First-principles data

compound  space group  method  result  experiment
double perovskite Ca2MnReO6  P2_1/c  r2SCAN+U  D_calc 5.83 g/cm3; energy relative to the most stable decomposition products -22 meV atom⁻¹; total density of states (TDOS) at E_F 0.06 per eV per atom  -
chalcopyrite AgGaSe2  -  r2SCAN+rVV10  D_calc 5.68 g/cm3; energy relative to the most stable decomposition products -29 meV atom⁻¹; E_coh 3.40 eV atom⁻¹  density = 5.84 g/cm³ (chalcopyrite, X-ray), cohesive energy = 3.651 eV per atom (mass spectrometry)
hexagonal Ho4PbC3  P6_3/mmc  r²SCAN  D_calc 9.68 g/cm3; energy relative to the most stable decomposition products 179 meV atom⁻¹; total density of states (TDOS) at E_F 0.69 per eV per atom  -
MAX-phase Zr2InN  -  r²SCAN  D_calc 7.39 g/cm3; energy relative to the most stable decomposition products -18 meV atom⁻¹; E_coh 5.86 eV atom⁻¹; total density of states (TDOS) at E_F 0.40 per eV per atom  density = 7.53 g/cm³ (hexagonal, X-ray density)
rhombohedral Sc2SiCl2  R-3m  r2SCAN+D4  D_calc 2.83 g/cm3; energy relative to the most stable decomposition products 33 meV atom⁻¹; total density of states (TDOS) at E_F 0.25 per eV per atom  -
monoclinic PbCu2CdTe3Se  Cm  r2SCAN+rVV10  D_calc 6.48 g/cm3; energy relative to the most stable decomposition products 107 meV atom⁻¹; E_coh 3.09 eV atom⁻¹; total density of states (TDOS) at E_F 0.18 per eV per atom  -
orthorhombic Na3Ba2Si2  Cmmm  r²SCAN  D_calc 2.62 g/cm3; energy relative to the most stable decomposition products 28 meV atom⁻¹; E_coh 2.65 eV atom⁻¹; total density of states (TDOS) at E_F 0.51 per eV per atom  -
trigonal Nb4W2Mo3  P-3m1  r²SCAN  D_calc 11.39 g/cm3; energy relative to the most stable decomposition products 20 meV atom⁻¹; E_coh 6.58 eV atom⁻¹; total density of states (TDOS) at E_F 0.50 per eV per atom  -
rhombohedral Nb3C2  R-3m  r2SCAN+rVV10  D_calc 7.79 g/cm3; energy relative to the most stable decomposition products 13 meV atom⁻¹; E_coh 7.80 eV atom⁻¹; total density of states (TDOS) at E_F 0.34 per eV per atom  -
orthorhombic Rb3In2Sb2  Immm  r2SCAN+rVV10  D_calc 4.26 g/cm3; energy relative to the most stable decomposition products 24 meV atom⁻¹; E_coh 2.39 eV atom⁻¹; total density of states (TDOS) at E_F 0.30 per eV per atom  -
SmB3O6  C2/c  r²SCAN  D_calc 4.68 g/cm3; energy relative to the most stable decomposition products 17 meV atom⁻¹  -
orthorhombic MgMoTeO6  P2_12_12  r2SCAN+rVV10  D_calc 4.92 g/cm3; energy relative to the most stable decomposition products -1 meV atom⁻¹; E_coh 5.08 eV atom⁻¹  -
monoclinic RbBiSiS4  P2_1/c  r²SCAN  D_calc 3.92 g/cm3; energy relative to the most stable decomposition products -24 meV atom⁻¹; E_coh 3.72 eV atom⁻¹  RbBiSiS4 (monoclinic): density = 4.015 g/cm³ (153 K, X-ray density)
Ba2GeSe2S2  Ama2  r2SCAN+rVV10  D_calc 4.52 g/cm3; energy relative to the most stable decomposition products 31 meV atom⁻¹; E_coh 4.51 eV atom⁻¹  -
murdochite-type Ni6MnO8  Fm-3m  r2SCAN+U  D_calc 6.14 g/cm3; energy relative to the most stable decomposition products 1 meV atom⁻¹  -
orthorhombic Ba3Al2Sn2  Immm  r2SCAN+rVV10  D_calc 4.70 g/cm3; energy relative to the most stable decomposition products -5 meV atom⁻¹; E_coh 3.67 eV atom⁻¹; total density of states (TDOS) at E_F 0.35 per eV per atom  -
rhombohedral CaNbN2  R-3m  r²SCAN  D_calc 5.53 g/cm3; energy relative to the most stable decomposition products 19 meV atom⁻¹; E_coh 5.90 eV atom⁻¹; total density of states (TDOS) at E_F 0.41 per eV per atom  -
orthorhombic W3B  Cmcm  r²SCAN  D_calc 17.62 g/cm3; energy relative to the most stable decomposition products 77 meV atom⁻¹; E_coh 7.65 eV atom⁻¹; total density of states (TDOS) at E_F 0.49 per eV per atom  -
orthorhombic CaRhSi2  Cmcm  r²SCAN  D_calc 4.56 g/cm3; energy relative to the most stable decomposition products 38 meV atom⁻¹; E_coh 4.99 eV atom⁻¹; total density of states (TDOS) at E_F 0.39 per eV per atom  -
tetragonal NaMgBi2  I4/mmm  r2SCAN+rVV10  D_calc 6.44 g/cm3; energy relative to the most stable decomposition products 125 meV atom⁻¹; E_coh 2.27 eV atom⁻¹; total density of states (TDOS) at E_F 0.44 per eV per atom  -
Ni(BF4)F  C2/c  r2SCAN+U  D_calc 3.37 g/cm3; energy relative to the most stable decomposition products -7 meV atom⁻¹  -
Li3AuTl2  P3m1  r²SCAN  D_calc 9.03 g/cm3; energy relative to the most stable decomposition products 65 meV atom⁻¹; E_coh 2.34 eV atom⁻¹; total density of states (TDOS) at E_F 0.29 per eV per atom  -
orthorhombic SrSCl  Immm  r2SCAN+rVV10  D_calc 3.17 g/cm3; energy relative to the most stable decomposition products 18 meV atom⁻¹; E_coh 4.39 eV atom⁻¹  -
CaV2O4  Pnma  r²SCAN  D_calc 4.65 g/cm3; energy relative to the most stable decomposition products -56 meV atom⁻¹; E_coh 6.13 eV atom⁻¹  -
MgInGaO4  P4122  r²SCAN  D_calc 5.76 g/cm3; energy relative to the most stable decomposition products 32 meV atom⁻¹; E_coh 4.85 eV atom⁻¹  -
orthorhombic NbNiAs2  Pnma  r²SCAN  D_calc 8.11 g/cm3; energy relative to the most stable decomposition products 1 meV atom⁻¹; E_coh 4.74 eV atom⁻¹; total density of states (TDOS) at E_F 0.38 per eV per atom  -
cubic La2O3  Ia-3  r2SCAN+rVV10  D_calc 5.93 g/cm3; energy relative to the most stable decomposition products 23 meV atom⁻¹; E_coh 7.12 eV atom⁻¹  density = 5.898 g/cm³ (cubic); La2O3 (P-3m1): cohesive energy = 7.052 eV per atom (heats of formation)
cubic Mg2Si  -  r2SCAN+rVV10  D_calc 2.01 g/cm3; energy relative to the most stable decomposition products -78 meV atom⁻¹; E_coh 3.02 eV atom⁻¹  density = 1.95 g/cm³ (fluorite, calculated from lattice constant)
triclinic Ge4SeS3  P-1  r2SCAN+rVV10  D_calc 4.44 g/cm3; energy relative to the most stable decomposition products 27 meV atom⁻¹; E_coh 3.78 eV atom⁻¹  -
Ca2Nb2O7  Fd-3m  r²SCAN  D_calc 4.42 g/cm3; energy relative to the most stable decomposition products 40 meV atom⁻¹; E_coh 6.52 eV atom⁻¹  Ca2Nb2O7 (P21): density = 4.39 g/cm³
cubic MgSc2O4  Fd-3m  r²SCAN  D_calc 3.54 g/cm3; energy relative to the most stable decomposition products 45 meV atom⁻¹; E_coh 6.58 eV atom⁻¹  -
Fe5Co6Al  Immm  r²SCAN  D_calc 7.97 g/cm3; energy relative to the most stable decomposition products 1 meV atom⁻¹; E_coh 4.89 eV atom⁻¹; total density of states (TDOS) at E_F 0.19 per eV per atom  -